strontium calcium silicide (SrCaSi3) (No. 63) / DFT (LDA) / volume 21.7 Å³ per atom
V-Co-Ni compound VCo2Ni (No. 166), (0001) facet / DFT (r2SCAN) / adsorption energy of H2O by r2SCAN -0.78 eV / adsorption energy of NH3 by r2SCAN -1.13 eV / adsorption energy of H2O less that of NH3 by r2SCAN 0.347 eV
Gd-Mg-Ir compound Gd2MgIr2 (No. 71), element: Ir / DFT (r2SCAN) / mean screening shift of Ir 4f7/2 0.21 eV
CrGe2 (P6222) / DFT (r2SCAN) / density 7.12 g/cm³ / energy above competing phases 188 meV/atom / cohesive energy 3.57 eV/atom / states at Fermi level 0.45 per eV per atom
Y2Zr2N3 (C2/m), (101) surface / DFT (PBEsol) / surface energy 1.59 J/m²
Ba4InSbO8 (Cmmm), neutral O vacancy / DFT (r2SCAN) / change of the net moment by a vacancy 0.00 μB
niobium oxide (Nb4O5) (No. 137), (201) facet / RPBE (remark: on (201), next to Nb) / barrier to splitting gaseous CH4 in RPBE 0.272 eV / transition-state energy for splitting CH4 in RPBE 0.27 eV / energy of CH4's fragments side by side in RPBE -0.39 eV
praseodymium titanium nitride (PrTiN2) (No. 166) / DFT (r2SCAN) / volume 12.9 Å³ per atom